First-principles data

Mg₃ZrTi₂Pd₆ (No. 71) by r2SCAN meta-GGA -> E_f -0.64 eV/atom
Rb₂NaZnF₆ (No. 225) by optPBE-vdW -> E_f -2.60 eV/atom
MoCu2 (P4/mmm) by DFT (PBEsol) -> E_f 0.86 eV/atom
ScAg₂GaS₄ (No. 82) by r2SCAN+D3(BJ)-ATM -> E_f -1.01 eV/atom
Hf₄GaSi (No. 97) by HSE06 hybrid DFT -> E_f -0.63 eV/atom
ordered Hf₀.₂₅Ti₀.₇₅C (No. 65) by DFT (PBEsol) -> E_f -0.91 eV/atom
Sn₃Si₄Ge₇ (No. 160) by DFT (PBEsol) -> E_f 0.08 eV/atom
RbGaBr2Cl (P-1) by DFT (PBEsol) -> E_f -1.41 eV/atom